Simulation summary

[r2SCAN meta-GGA] B1 C1 Mg4 (P-3m1, #164), P-3m1 configuration, 0% heteroatomic pairs: crystal density = 2.226 g/cc, mean nearest-neighbour distance = 2.398 Å, lattice parameter along the a axis = 3.005 Å, c lattice constant = 22.89 Å